Simulation summary

Al2WTi4C3 in #160, neutral titanium-site vacancy (site 4 of 4), 40-atom cell, from the pure elements by MACE-MPA-0 (machine-learned potential) => E_f 4.60 eV
CuLa3N3 in #123, neutral interstitial hydrogen atom, 28-atom cell, from the pure elements by PBEsol => E_f -0.28 eV
AlIn6Mg5 in #71, neutral indium-site vacancy (next to 1 Al, 4 In and 7 Mg), 36-atom cell, from the pure elements by LDA (remark: doubtful: it includes the strain energy of another functional's geometry) => E_f 0.78 eV
MoW4 in #87, neutral tungsten-site vacancy, 25-atom cell, W-rich by PBEsol (remark: doubtful) => E_f 3.39 eV
PbBrI in #166, neutral interstitial copper atom, 24-atom cell, from the pure elements by vdW-DF-C09 (remark: doubtful: it includes the strain energy of another functional's geometry) => E_f 2.25 eV
In6PAs2Sb3 in #8, neutral indium-site vacancy (site 4 of 6), 24-atom cell, from the pure elements by PBEsol (remark: doubtful: it relaxed to a cell whose proportions differ from the given one's by over 8%) => E_f 2.79 eV
InMg2N in #166, neutral magnesium-on-indium antisite defect, 28-atom cell, from the pure elements by HSE06 (remark: doubtful: it includes the strain energy of another functional's geometry) => E_f 0.15 eV
Mg2BaP2 in #139, neutral magnesium-on-phosphorus antisite defect, 45-atom cell, from the pure elements by AM05 (remark: doubtful: it includes the strain energy of another functional's geometry) => E_f 3.66 eV
Fe6IrGa in R-3m, neutral Ir vacancy, 32-atom cell, from the pure elements by PET-OMat-S (machine-learned potential) => E_f 2.10 eV
AgMo7 in #12, neutral molybdenum-on-silver antisite defect, 32-atom cell, Ag-rich by HSE06 (remark: doubtful: it includes the strain energy of another functional's geometry) => E_f -2.69 eV
Li3LuBr6 in C2, neutral Li vacancy (site 3 of 3), 30-atom cell, from the pure elements by HSE06 (remark: doubtful: it includes the strain energy of another functional's geometry) => E_f 4.81 eV
Pb5SSe3Te in #8, neutral selenium-site vacancy (site 2 of 3), 30-atom cell, from the pure elements by optB88-vdW (remark: doubtful: it includes the strain energy of another functional's geometry) => E_f 2.16 eV
Sb6S4Se2Te3, neutral antimony-on-sulfur antisite defect (site 3 of 4) in a sheet, 30-atom cell, from the pure elements by HSE06 (remark: doubtful: it includes the strain energy of another functional's geometry) => E_f 1.10 eV
PtCoSi in #216, neutral silicon-on-platinum antisite defect, 24-atom cell, from the pure elements by MACE-MPA-0 (machine-learned potential) => E_f 1.38 eV
Au3Ca4Sb in #139, neutral antimony-site vacancy, 32-atom cell, from the pure elements by PET-MAD-S 1.6 (machine-learned potential) => E_f 2.39 eV
HgTl2SiSe4 in #121, neutral silicon-site vacancy, 32-atom cell, from the pure elements by r²SCAN+SOC (remark: doubtful: it includes the strain energy of another functional's geometry) => E_f 3.45 eV